rhombohedral Ba2BiNbO6 [#146]; r2SCAN+rVV10; volume per atom: 16.9 Å³ per atom